Simulation summary

When a substitutional bismuth impurity at the sulfur site (Bi$_{\mathrm{S}}$) in ordered ZnSe$_{0.25}$S$_{0.75}$ [P$\bar{4}$3m] (ordered alloy, elemental reference states for all atomic chemical potentials) is calculated with rev-vdW-DF2 with HSE06 band edges (remark: not checked against measurements), the midgap formation energy is 3.78 eV and the favored charge state for the Fermi level at the gap center is 0.00 e. When Si on In's site in InAl3As4 [P-43m] (an ordered alloy, with the pure elements as reservoirs) is calculated with hybrid DFT (HSE06) (remark: not checked against measurements), the midgap formation energy is 0.78 eV, the favored charge state for the Fermi level at the gap center is 1 e, the E$_{f}$(q = +1, E$_{F}$ = E$_{VBM}$) is -0.30 eV and the E$_{f}$(q = -1, E$_{F}$ = E$_{VBM}$) is 3.79 eV. When Ir on Hf's site in HfO2 [P42/nmc] (with the pure elements as reservoirs) is calculated with rev-vdW-DF2 with HSE06 band edges (remark: not checked against measurements), the midgap formation energy is 10.38 eV and the favored charge state for the Fermi level at the gap center is -1 e. When interstitial phosphorus (P$_{\mathrm{i}}$) in orthorhombic YF$_{3}$ (μ$_{i}$ = μ$_{i}$(pure element) for every species) is calculated with rev-vdW-DF2 with HSE06 band edges (remark: a lower state may be missing; not checked against measurements), the midgap formation energy is 5.95 eV and the favored charge state for the Fermi level at the gap center is 1 e. When Sb on Te's site in Mg3CdTe4 [P-43m] (an ordered alloy, with the pure elements as reservoirs) is calculated with rev-vdW-DF2 with HSE06 band edges (remark: not checked against measurements), the midgap formation energy is 1.86 eV and the favored charge state for the Fermi level at the gap center is -1 e. We ran r2SCAN with HSE06 band edges on a substitutional iridium impurity at the lanthanum site (Ir$_{\mathrm{La}}$) in hexagonal La$_{2}$O$_{3}$ (μ$_{i}$ = μ$_{i}$(pure element) for every species) (remark: not checked against measurements) and found that its midgap formation energy is 8.73 eV and its favored charge state for the Fermi level at the gap center is 0.00 e. When interstitial lithium (Li$_{\mathrm{i}}$) in rhombohedral Sb$_{2}$Te$_{3}$ (μ$_{i}$ = μ$_{i}$(pure element) for every species) is calculated with rev-vdW-DF2 with HSE06 band edges (remark: an unsure finite-size correction; a lower state may be missing; not checked against measurements), the midgap formation energy is -0.98 eV and the favored charge state for the Fermi level at the gap center is 1 e. When a substitutional lead impurity at the bismuth site (Pb$_{\mathrm{Bi}}$) in α-Bi$_{2}$Te$_{3}$ (μ$_{i}$ = μ$_{i}$(pure element) for every species) is calculated with hybrid DFT (HSE06) (remark: not checked against measurements), the midgap formation energy is -0.18 eV, the favored charge state for the Fermi level at the gap center is -1 e and the E$_{f}$(q = -1, E$_{F}$ = E$_{VBM}$) is 0.25 eV.